DFT results

1. CaHNSr (R3m, rhombohedral): HSE computed VBM–CBM gap 2.83 eV
2. ISbZn$_{2}$ (I$\bar{4}$2d, tetragonal): DD-r2SCANH with spin-orbit coupling computed VBM–CBM gap 2.16 eV
3. half-Heusler FeTeTi: HSE computed VBM–CBM gap 2.03 eV
4. I$_{2}$Sn (Pnma, orthorhombic): HSE computed VBM–CBM gap 2.58 eV; vs experiment: I2Sn (C2/m): band gap = 2.4 eV